Computed values

a shorted capacitor of polar (Pca21) Hf0.5Zr0.5O2 (001) between Mo(110) electrodes (8 cation planes thick, ordered alloy, bcc Mo strained to fit the film, abrupt single-domain model, polarization counted from cubic fluorite, with 1/2 F added for each outermost cation at its top interface, polarized away from the top interface) was studied in r²SCAN+rVV10 (remark: not checked against measurements; includes any change in the interface's reconstruction), where its energy change from the stoichiometric interface (relative to F2 at 0 K, uncorrected) equals -4.33 eV per F added.

Within LDA on r²SCAN+rVV10 geometries, an MFM capacitor at V = 0 (film: Pca21 Hf0.5Zr0.5O2 (001), both electrodes: TiN (111) with Ti termination) (cation-ordered alloy, 8 cation planes thick, rocksalt TiN coherently strained to the film, sharp interfaces, no domain walls, P with respect to cubic fluorite, fluorine excess of 1/2 per outermost cation at the upper interface, P away from that interface) (remark: not checked against measurements; the reference film became distorted at an interface; includes any change in the interface's reconstruction) is found to have an energy change from the stoichiometric interface (relative to F2 at 0 K, uncorrected) of -4.83 eV per F added.